Simulation summary

| compound | system | functional | remark | energy relative to the polar orthorhombic Pca2_1 phase [meV per formula unit] |
|---|---|---|---|---|
| antipolar o-HfO$_{2}$ (Pbca) with 6.25% of cation sites occupied by Sc and 6.25% by Nb | stress-free, one quasi-random Hf28Sc2Nb2O64 cell | r2SCAN+rVV10 | not checked against measurements | -17.0 |
| tetragonal (P42/nmc) HfO2 with N on 9.38% of the anion sites and compensating vacancies on 4.69% of the O sites | stress-free, Hf32O55N6 cell | r2SCAN | the same calculation in r2SCAN+rVV10 missed its lab check; the tetragonal cell has distorted in this method | -11.9 |
| t-phase Hf$_{0.5}$Zr$_{0.5}$O$_{2}$ (P42/nmc) with 12.5% Fe (cation-site basis) and 3.12% compensating O vacancies (O-site basis) | stress-free, one quasi-random Hf14Zr14Fe4O62 cell | r2SCAN | the same calculation in r2SCAN+rVV10 missed its lab check; the tetragonal cell is distorted, and is tetragonal only on average | -16.3 |
| monoclinic (P21/c) ZrO2 with Ti on 25% of the cation sites | stress-free, one quasi-random Zr24Ti8O64 cell | LDA | not checked against measurements | -59.1 |
| monoclinic (P21/c) ZrO2 with Ce on 6.25% of the cation sites, with the dopants filling adjacent cation planes in turn, normal to the polar phase's c axis | stress-free, Zr30Ce2O64 cell | r2SCAN | not checked against measurements | -35.4 |
| monoclinic (P21/c) Hf$_{0.5}$Zr$_{0.5}$O$_{2}$ where La and Ti occupy 6.25% and 3.12% of the cation sites and compensating vacancies occupy 1.56% of the O sites | stress-free, one quasi-random Zr15Hf14La2TiO63 cell | HSE06 on r2SCAN+rVV10 geometries | not checked against measurements | -46.4 |
| tetragonal (P42/nmc) ZrO2 with La on 6.25% of the cation sites, Ga on 6.25% of the cation sites and compensating vacancies on 3.12% of the O sites | stress-free, one quasi-random Zr28La2Ga2O62 cell | r2SCAN | the same calculation in r2SCAN+rVV10 missed its lab check; the polar phase is strongly distorted | -30.0 |
| antipolar o-Hf$_{0.5}$Zr$_{0.5}$O$_{2}$ (Pbca) with 6.25% of cation sites occupied by In and 6.25% by Ta | stress-free, one quasi-random Hf14Zr14In2Ta2O64 cell | r2SCAN+rVV10 | not checked against measurements | -15.2 |